Crystal, Symmetry, Case, Functional, Remark, ²⁹Si Fermi contact term [MHz], Anisotropic ²⁹Si hyperfine constant b (A∥ = a + 2b) [MHz]
beta-silicon nitride, P6_3/m, "substitutional arsenic impurity at the nitrogen site (As(N)), charge +1, spin 1/2, on the N site with 3 Si at a mean 1.73 Å, about C3h symmetry, nucleus: Si with 3 N at 1.70 to 1.71 Å and 1 As at 2.18 Å, 2.18 Å from the atom with the most spin, mean of 3 alike", r2SCAN on HSE06 geometries, this charge is never the stable one; the isotropic part lacks core polarization, 20.5, 1.17
diamond cubic silicon, -, "aluminum on a lattice site neighboring oxygen at an interstitial site (Al(Si)–O(i)), charge 0, spin 1/2, about Cs symmetry, nucleus: Si with 3 Si at 2.32 to 2.35 Å and 1 Al at 2.39 Å, 4.17 Å from the atom with the most spin, mean of 2 alike", PBEsol on HSE06 geometries, this charge is never the stable one; probably depends on the cell's size; sensitive to the k-mesh; the isotropic part lacks core polarization, -3.47, -2.92
4H-silicon carbide, -, "substitutional chlorine impurity at the carbon site (Cl(C)), 4H polytype, charge +2, spin 1/2, on the hexagonal site of C, about Cs symmetry, nucleus: Si with 4 C at 1.88 to 1.90 Å and 1 Si at 2.62 Å, 2.62 Å from the atom with the most spin, mean of 2 alike", hybrid DFT (HSE06), the isotropic part lacks core polarization, -25.2, -1.04
quartz (silica), P3_221, "substitutional carbon impurity at the oxygen site neighboring a substitutional carbon impurity at the oxygen site (C(O)–C(O)), charge +1, spin 1/2, about C1 symmetry, nucleus: Si with 3 O at 1.59 to 1.60 Å and 1 C at 1.88 Å, 3.08 Å from the atom with the most spin", PBEsol on HSE06 geometries, this charge is never the stable one; the isotropic part lacks core polarization, -86.8, -7.34